First-principles data

At the one-shot HSE06 on r2SCAN+rVV10 orbitals and geometries level, a free-standing (-111) film of 6 cation layers cut from monoclinic (P21/c) HfO2 (with 2 H2O taken up on each face, doped with 1 Al for Hf and 1 interstitial H per 44 Å² cell, dopants in the outermost cation layer) (remark: the same calculation in r2SCAN+rVV10 missed its lab check) shows a segregation energy from the film's middle (negative if favorable) of -0.841 eV per Al.